Simulation summary

formula & space group & system & theory & mean outward relaxation of the nearest neighbours around the defect [Å] & largest displacement of a host atom [Å] \\
\hline
TiMo7 & P4/mmm & neutral Ti vacancy, 32-atom cell & r²SCAN & -0.040 & 0.040 \\
layered MoLiO2 & R-3m & neutral Li-site vacancy (V_Li), calculated in a cell of 28 atoms & r²SCAN & 0.098 & 0.285 \\
ordered In0.25Ga0.75As & Pmm2 & neutral As antisite on the In site (As_In), calculated in a cell of 32 atoms & r²SCAN & -0.001 & 0.057 \\
ordered ZnS0.75Te0.25 & R3m & neutral Zn-site vacancy (V_Zn) (site 1 of 4), calculated in a cell of 32 atoms & r²SCAN & -0.087 & 0.254 \\